Computed values

## α-cristobalite SiO2(101) with 4.9 single silanols per nm², surface O atom (bonded to Si, and to Hf of the adsorbate; 0.1 Å above the adsorbate-free surface's top heavy atom) beside the adsorbed product of the step O-H* + HfCp2Me2 → O-Hf(C5H5)2Me* + CH4, coverage 0.61 per nm²
r2SCAN+rVV10 results
remark: the product may have lower forms
bond length O-Si: 1.60 Å
bond length O-Hf (to the adsorbate): 1.99 Å